Calculated properties

When the (1 1 0) surface of TaV₅W₄ in P4/mmm (t_film = 8.7 Å) is calculated with HSE06, the calculated energy gap is 0.00 eV. We ran PBEsol on Na2LiSc6Nb3N12 in Fmm2 and found that its transverse sound velocity v_t of the polycrystalline aggregate is 4.747 km/s and its θ_D from elastic constants is 701.7 K. When the (010) surface of PbS in P21/m (4.0 Å film) is calculated with EV93, the E_vac − E_CBM is 2.56 eV. In experiments on PbS (Fm-3m), the electron affinity is 4.6 eV (300 K). We ran PBEsol on the (112̄0) surface of Ge₄S₂SeTe in R3m (t_film = 9.8 Å) and found that its E_vac − E_VBM is 4.74 eV. We ran HSE06 on a neutral B-on-Ni antisite (B_Ni) (12-fold site) in Fe₃Ni₂₀B₆ in Fm3̄m (periodic cell with 29 atoms) and found that its M_tot per cell is 20.74 μB and its largest atomic spin magnetic moment is 3.696 μB. We ran HSE12s on the (1 1 0) surface of Hf₂Zr₃C₂N₃ in I4/mmm (t_film = 9.2 Å) and found that its calculated energy gap is 0.00 eV. We ran HSE06 on a Cr substitutional on Fe (Cr_Fe) in FeRh₄Si₂ in R3̄m (1-in-4 replacement) and found that its DOS near E_F (about ±0.4 eV) is 0.258 states/eV per atom, its spin polarisation near the Fermi level is 9.16 %, its M_tot per cell is 16.29 μB and its largest atomic spin magnetic moment is 3.608 μB. We ran vdW-DF-cx on PdAl4Si in R-3m and found that its DOS near E_F (about ±0.2 eV) is 0.314 states/eV per atom. We ran r2SCAN on the (112̄0) surface of LaPbSbO₆ in P312 (t_film = 5.5 Å) and found that its E_vac − E_VBM is 7.06 eV. When a Ga substitutional on Al (Ga_Al) in Ba₂Pd₆AlAs in R3̄m (1-in-4 replacement) is calculated with PBEsol, the energy of substitution is 0.16 eV. When a Sn substitutional on Sb (Sn_Sb) (site 1 of 2) in Ca₈Sb₅Te in I4̄ (1-in-10 replacement) is calculated with BEEF-vdW (remark: doubtful: the average over energy may be far from the value at the Fermi level itself, and can even change the other way), the DOS near E_F (about ±0.4 eV) is 0.385 states/eV per atom. We ran HSEsol on the (1 1 0) surface of Hf₄ZrC₅ in I4/m (t_film = 5.2 Å) (remark: doubtful: it includes the strain energy of another functional's geometry) and found that its surface energy σ is 3.23 J m-2. We ran DD-r2SCANH on Ag substituting for V in tetragonal zircon BiVO4 in I41/amd (1 in 6) and found that its calculated widest gap in the density of states around E_F is 1.592 eV, its calculated ε(lowest unoccupied) − ε(highest occupied) is 0.000 eV and its largest atomic spin magnetic moment is 0.564 μB. When the (112̄0) surface of Sc₂ZrN₂ in R3̄m (t_film = 11.2 Å) is calculated with r2SCAN, the DOS near E_F (about ±0.2 eV) is 0.585 states/eV per atom. When the (1 0 0) surface of Pb₄SnSe₂Te₃ in I4mm (t_film = 8.9 Å) is calculated with HSE06, the calculated smallest valence-to-conduction band gap at the same k-point is 1.128 eV. When a neutral Co-on-Ru antisite (Co_Ru) in MnRuCoSn in F4̄3m (32-atom supercell, referenced to the pure elements) is calculated with LDA (remark: doubtful: it includes the strain energy of another functional's geometry), the formation enthalpy is -0.23 eV.